DFT results

CsSiTe3 (space group #2) was studied in r2SCAN-L, where its atomic volume equals 40.4 Å3/atom. Within DFT-PBEsol, Ta5Si (space group #166) is found to have an atomic volume of 17.3 Å3/atom. Within MS1, KLi2F3 (space group I4/mmm) is found to have an atomic volume of 11.6 Å3/atom. NbTi2Ge6 (space group #21) was studied in DFT (r2SCAN), where its atomic volume equals 15.9 Å3/atom. Be2MgSeS2 (space group #9) (uniaxial strain ∥ [001]: -2.4%) was studied in r2SCAN+D4, where its atomic volume equals 17.5 Å3/atom. MgHg4O5 (space group I-4) was studied in DFT-PBEsol, where its atomic volume equals 16.2 Å3/atom. GaNiFeMn (space group #44) was studied in PET-OMat-S (machine-learned potential), where its atomic volume equals 11.9 Å3/atom. NiCo4Sc5 (space group #123) (uniaxial strain ∥ [100]: +0.8%) was studied in hybrid DFT (HSE06) (remark: doubtful: the cells may be in different spin or electronic states, so their differences needn't come from the stated change), where its atomic volume equals 16.5 Å3/atom.